DFT results

clean (001) surface of C54-type TiSi₂, dimethylbis(methylcyclopentadienyl)hafnium adsorbed, slab cell with a surface area of 1.57 nm²
functional: rev-vdW-DF2//r2SCAN+rVV10
remark: not checked against measurements; includes a rearrangement of the surface; the slab has a lower form
molecular adsorption energy (negative if bound): -1.52 eV

bare (111) face of rhodium, reaction [C6H6N]* + Ru(tmm)(CO)3 → [C6H6N]Ru(tmm)(CO)2* + CO (Ru(tmm)(CO)3 = tricarbonyl(trimethylenemethane)ruthenium) at a full inhibitor layer of aniline (bound by aniline → C6H6N* + ½ H2; 3.0 per nm²), slab cell with a surface area of 0.99 nm²
functional: r2SCAN+rVV10
remark: an unconfirmed saddle; r2SCAN+rVV10's magnetism here may be an artefact
Bader charge of the reacting N atom at the transition state: -1.19 e
Bader charge of the reacting Ru atom at the transition state: 0.90 e
Bader charge of the reacting C atom at the transition state: 1.11 e

bare (111) face of copper, reaction C5H7N2* + H2O → IMe + OH* at a full inhibitor layer of 1,3-dimethylimidazol-2-ylidene (bound by IMe → C5H7N2* + ½ H2; 3.4 per nm²), slab cell with a surface area of 1.48 nm²
functional: RPBE//r2SCAN+rVV10
remark: r2SCAN+rVV10 missed its lab check on layers' densities and losses
activation barrier (from the adsorbed state): 1.38 eV
transition-state energy (relative to the separated reactants): 1.35 eV
reaction energy (from the separated reactants to the adsorbed products): 0.33 eV
reaction energy (from the separated reactants to the separated products): -0.81 eV
desorption energy of the gaseous product: -1.14 eV

bare Mo(110), reaction MoCl5 → MoCl4* + Cl* at a full inhibitor layer of benzenethiol (bound by PhSH → C6H5S* + ½ H2; 2.0 per nm²), less one molecule per cell,, 1.54 nm² cell, gas at 10 Pa
functional: transition-state theory on optB88-vdW//r2SCAN+rVV10
remark: not checked against measurements; its electronic state is in doubt; the product can fall back, so it assumes a further step that takes 1 s; with estimated vibrations
log10 of the net rate per site in s⁻¹, ignoring competing reactions (250 °C): 1.0
log10 of the net rate per site in s⁻¹, ignoring competing reactions (400 °C): 0.8
log10 of the net rate per site in s⁻¹, ignoring competing reactions (550 °C): 0.7

NH₂- and H-passivated Si(100)-(2×1) with one of each on every dimer and the NH₂ groups lined up on a single side of the row, reaction [C4H9S]* + Ru(EtCp)2 → EtCp* + [C4H9S]Ru(EtCp) (Ru(EtCp)2 = bis(ethylcyclopentadienyl)ruthenium) at a full inhibitor layer of butanethiol (bound by BuSH + NH2* → C4H9S* + NH3; 3.4 per nm²), less one molecule per cell,, slab cell with a surface area of 1.18 nm²
functional: optB88-vdW//r2SCAN+rVV10
remark: not checked against measurements; a higher saddle may lie on the way; from a constrained structure, not a true saddle
transition-state energy (relative to the separated reactants): 2.32 eV

bare (110) face of tungsten, reaction [C6H12BO2]* + Hf(NMe2)4 → NMe2* + [C6H12BO2]Hf(NMe2)3* (Hf(NMe2)4 = tetrakis(dimethylamido)hafnium) at a full inhibitor layer of pinacolborane (bound by HBpin → BC6H12O2* + ½ H2; 2.7 per nm²), 10 Pa gas pressure, 1.48 nm² cell
functional: transition-state theory on r2SCAN+rVV10
remark: not checked against measurements; from a constrained structure, not a true saddle; with estimated vibrations
log10 of the prefactor of the reaction from the adsorbed state in s⁻¹ (250 °C): 8.5
log10 of the rate constant of the reaction from the adsorbed state in s⁻¹ (250 °C): -35.5

GaN(0001), with OH on three in four of the top Ga atoms and H2O on the rest, reaction O-H* + MoO2Cl2 → O-MoO2Cl* + HCl, 1.05 nm² cell, gas at 10 Pa
functional: transition-state theory on optB88-vdW//r2SCAN+rVV10
remark: r2SCAN+rVV10 missed its lab check on sticking probabilities; a lower path may exist; includes a rearrangement of the surface; other bonds change too; the polar slab has an unscreened field; the slab has a lower form
Arrhenius activation energy of the reaction from the adsorbed state (250 °C): 0.94 eV
log10 of the rate constant of the reaction from the adsorbed state in s⁻¹ (250 °C): 3.6

bare W-terminated WC(0001), reaction HfCl4 → HfCl3* + Cl* at a full inhibitor layer of aniline (bound by aniline → C6H6N* + ½ H2; 3.4 per nm²), 10 Pa gas pressure, 0.88 nm² cell
functional: transition-state theory on r2SCAN+rVV10
remark: not checked against measurements; the inhibitors move aside, over an unknown barrier; the layer has a lower form; with estimated vibrations
Arrhenius activation energy of the reaction from the adsorbed state (250 °C): 1.16 eV
log10 of the prefactor of the reaction from the adsorbed state in s⁻¹ (250 °C): 13.1
log10 of the rate constant of the reaction from the adsorbed state in s⁻¹ (250 °C): 1.9
log10 of the reverse rate constant in s⁻¹ (250 °C): -8.7
log10 of the reaction probability per collision (250 °C): -7.5

amorphous SiO₂ with 4.1 OH/nm², reaction O-H* + Ru(tmm)(CO)3 → O-Ru(CO)3(tmm·H)* (Ru(tmm)(CO)3 = tricarbonyl(trimethylenemethane)ruthenium) at a full inhibitor layer of (dimethylamino)dimethyl(octyl)silane (bound by SiMe2(nOct)(NMe2) + H* → SiC10H23* + C2H7N; 2.8 per nm²), 10 Pa gas pressure, 1.45 nm² cell
functional: transition-state theory on optB88-vdW//r2SCAN+rVV10
remark: not checked against measurements; from a constrained structure, not a true saddle; one patch of a glass that a learned potential made; the final products' energy is unknown; the slab has a lower form; with estimated vibrations
log10 of the net rate per site in s⁻¹, ignoring competing reactions (150 °C): -40.7
log10 of the net rate per site in s⁻¹, ignoring competing reactions (250 °C): -33.2
log10 of the net rate per site in s⁻¹, ignoring competing reactions (350 °C): -28.2

clean CoSi₂(111) terminated by a Si-Co-Si trilayer, reaction Hf(NMe2)4 → C8H23HfN4* + H* (by C-H scission; Hf(NMe2)4 = tetrakis(dimethylamido)hafnium) at a full inhibitor layer of aniline (bound by aniline → C6H6N* + H*; 3.6 per nm²), 10 Pa gas pressure, 1.10 nm² cell
functional: transition-state theory on rev-vdW-DF2//r2SCAN+rVV10
remark: not checked against measurements; from a constrained structure, not a true saddle; the final products' energy is unknown; with estimated vibrations
log10 of the net rate per site in s⁻¹, ignoring competing reactions (150 °C): -48.6
log10 of the net rate per site in s⁻¹, ignoring competing reactions (250 °C): -41.0
log10 of the net rate per site in s⁻¹, ignoring competing reactions (350 °C): -35.8

aminated monoclinic HfO₂(001) with 3.8 × 10¹⁴ cm⁻² bridging NH₂ and 3.8 × 10¹⁴ cm⁻² bridging OH, reaction MoOCl4 → MoOCl3* + Cl*, slab cell with a surface area of 1.06 nm²
functional: HSE06-D3(BJ)//r2SCAN+rVV10
remark: r2SCAN+rVV10 missed its lab check on barriers; the saddle may be that of another motion; the slab has a lower form
activation barrier (from the adsorbed state): 0.10 eV
transition-state energy (relative to the separated reactants): -1.44 eV

La₂O₃(0001) (hexagonal, hydroxylated, 10.0 OH/nm²), reaction [C4H9S]* + HfCl4 → Cl* + [C4H9S]HfCl3 at a full inhibitor layer of butanethiol (bound by BuSH + OH* → C4H9S* + H2O; 5.8 per nm²), slab cell with a surface area of 1.20 nm²
functional: optB88-vdW//r2SCAN+rVV10
remark: not checked against measurements; other bonds change too; the slab has a lower form; the surface has many forms, and lower ones may exist
reaction energy (from the separated reactants to the adsorbed products): 1.96 eV
reaction energy (from the separated reactants to the separated products): 0.18 eV

bare Ru(0001), reaction HfCp(NMe2)3 → C11H22HfN3* + H* (by C-H scission; HfCp(NMe2)3 = (cyclopentadienyl)tris(dimethylamido)hafnium) at a full inhibitor layer of butyl(dimethylamino)dimethylsilane (bound by SiMe2(nBu)(NMe2) → SiC8H20N* + ½ H2; 1.9 per nm²), 1.57 nm² cell, gas at 10 Pa
functional: transition-state theory on r2SCAN+rVV10
remark: not checked against measurements; the inhibitors move aside, over an unknown barrier; with estimated vibrations
Arrhenius activation energy of the reaction from the adsorbed state (250 °C): 1.14 eV
log10 of the prefactor of the reaction from the adsorbed state in s⁻¹ (250 °C): 8.4
log10 of the rate constant of the reaction from the adsorbed state in s⁻¹ (250 °C): -2.7
log10 of the reaction probability per collision (250 °C): -15.4

a-WO₃ surface (4.1 OH nm⁻²) representing the native oxide of tungsten, reaction C2H3O2* + H2 → AcOH + H* at a full inhibitor layer of acetic acid (bound by AcOH + OH* → C2H3O2* + H2O; 3.4 per nm²), 10 Pa gas pressure, 1.46 nm² cell
functional: transition-state theory on optB88-vdW//r2SCAN+rVV10
remark: r2SCAN+rVV10 missed its lab check on layers' densities and losses; from a constrained structure, not a true saddle; one patch of a glass that a learned potential made; the reference surface relaxed to a lower form; with estimated vibrations
Arrhenius activation energy of the reaction from the adsorbed state (250 °C): 1.16 eV
log10 of the rate constant of the reaction from the adsorbed state in s⁻¹ (250 °C): 0.5
log10 of the reaction probability per collision (250 °C): -11.6

bare cubic TaN(100), distorted, reaction pyridine → C5H4N* + H* (by C-H scission, on the surface's metal atoms), 1.54 nm² cell
functional: optB88-vdW//r2SCAN+rVV10
remark: not checked against measurements; a structure isn't fully relaxed; its electronic state is in doubt; the ideal slab's distortion is peculiar to this cell
reaction energy (from the separated reactants to the adsorbed products, with the surface annealed): -2.42 eV

Si₀.₅Ge₀.₅(100) surface in which each Si–Ge dimer has OH on Si and H on Ge, with the OH alternating between the two sides of the row, reaction Ge-H* + MoO2Cl2 → Ge-MoO2Cl* + HCl, slab cell with a surface area of 1.22 nm²
functional: r2SCAN+rVV10
remark: one random arrangement of the alloy
H-Cl distance at the transition state (a bond that the reaction forms): 1.49 Å
Mo-Ge distance at the transition state (a bond that the reaction forms): 2.86 Å
Ge-H distance at the transition state (a bond that the reaction breaks): 1.99 Å
lower bound on the transition state's imaginary frequency: 212 cm-1

amorphous Al₂O₃ with 7.2 OH/nm², bis(acetylacetonato)dioxomolybdenum adsorbed on a full inhibitor layer of acetylacetone (enol) (bound by Hacac + OH* → C5H7O2* + H2O; 3.6 per nm²), 10 Pa gas pressure, 1.11 nm² cell
functional: transition-state theory on r2SCAN+rVV10
remark: not checked against measurements; crowded by its periodic images; one patch of a glass that a learned potential made; the slab has a lower form; with estimated vibrations
log10 of the equilibrium fractional coverage by the intact molecule, ignoring reactions (250 °C): -8.2

clean (100) surface of TiN, reaction [C4H9S]* + Si2Cl6 → Cl* + [C4H9S]Si(SiCl3)Cl2 at a full inhibitor layer of butanethiol (bound by BuSH → C4H9S* + ½ H2; 5.6 per nm²), less one molecule per cell,, 10 Pa gas pressure, 1.78 nm² cell
functional: transition-state theory on r2SCAN+rVV10
remark: not checked against measurements; the reference layer relaxed to a lower form; with estimated vibrations
Arrhenius activation energy of the reaction from the adsorbed state (400 °C): 2.13 eV
log10 of the prefactor of the reaction from the adsorbed state in s⁻¹ (400 °C): 11.8
log10 of the rate constant of the reaction from the adsorbed state in s⁻¹ (400 °C): -4.2
log10 of the reaction probability per collision (400 °C): -18.9

disordered RuO2 layer on Ru(0001), with 3.8 OH per nm² (a model of ruthenium's native oxide), carrying the product of O-H* + Ru(tmm)(CO)3 → O-Ru(CO)3(tmm·H)*, H2 adsorbed, slab cell with a surface area of 1.57 nm²
functional: r2SCAN+rVV10
remark: one patch of a glass that a learned potential made; the reference surface relaxed to a lower form
change in the cell's dipole moment on adsorption (positive if its positive end points outward): 0.01 e Å
change in work function on adsorption: -0.01 eV
zero-point correction to the adsorption energy: 0.07 eV
harmonic entropy of adsorption (250 °C, 1 bar): -86 J/(mol K)

bare (111) face of platinum, reaction C4H7O* + H2O → butanal + OH* at a full inhibitor layer of butanal (bound by butanal → C4H7O* + ½ H2; 5.4 per nm²), 10 Pa gas pressure, 1.67 nm² cell
functional: transition-state theory on r2SCAN+rVV10
remark: this method missed its lab check on layers' densities and losses
Arrhenius activation energy of the reaction from the adsorbed state (250 °C): 1.48 eV
log10 of the prefactor of the reaction from the adsorbed state in s⁻¹ (250 °C): 12.2
log10 of the rate constant of the reaction from the adsorbed state in s⁻¹ (250 °C): -2.1
log10 of the reverse rate constant in s⁻¹ (250 °C): 7.6
log10 of the reaction probability per collision (250 °C): -16.9

wurtzite-structure (B4) CoO(0001) with 5.7 bridging OH per nm², standing in for the native oxide of cobalt, reaction C4H12NOSi* + H* → C4H13NOSi at a full inhibitor layer of bis(dimethylamino)dimethylsilane (bound by SiMe2(NMe2)2 + H* → SiC4H12N* + C2H7N; 2.8 per nm²), slab cell with a surface area of 1.40 nm²
functional: r2SCAN+rVV10
remark: this method missed its lab check on layers' densities and losses
reaction energy (to the adsorbed products): 1.58 eV
reaction energy (to the separated products): 2.71 eV
desorption energy of the gaseous product: 1.14 eV

amorphous MoO3 with 4.1 OH per nm² (a model of molybdenum's native oxide), carrying the product of O-H* + Ru(acac)2(CO)2 → O-Ru(acac)(CO)2* + Hacac, reaction Ru(acac)(CO)2* + H2 → RuH(CO)2* + Hacac, 1.46 nm² cell
functional: r2SCAN+rVV10
remark: one patch of a glass that a learned potential made; the precursor's own reaction is doubtful
zero-point correction to the transition-state energy (relative to the separated reactants): 0.06 eV

amorphous TiO2 with 4.1 OH per nm², bis(acetylacetonato)dicarbonylruthenium adsorbed, 1.46 nm² cell
functional: transition-state theory on HSE06-D3(BJ)//r2SCAN+rVV10
remark: not checked against measurements; a lower, reacted state exists; one patch of a glass that a learned potential made
Arrhenius activation energy of molecular desorption (250 °C): 1.35 eV
log10 of the rate constant of molecular desorption in s⁻¹ (150 °C): 4.2
log10 of the rate constant of molecular desorption in s⁻¹ (250 °C): 7.3
log10 of the rate constant of molecular desorption in s⁻¹ (350 °C): 9.4
log10 of the rate constant of molecular desorption in s⁻¹ (450 °C): 10.8

hydroxylated m-ZrO₂(-111) with 4.5 bridging OH/nm², reaction Mo(cht)(CO)3 → Mo(cht)(CO)2* + CO (Mo(cht)(CO)3 = tricarbonyl(cycloheptatriene)molybdenum), slab cell with a surface area of 1.33 nm²
functional: r2SCAN+rVV10
remark: this method missed its lab check on barriers; a lower, reacted state exists; includes a rearrangement of the surface; the saddle may be that of another motion
activation barrier (from the adsorbed state): 1.96 eV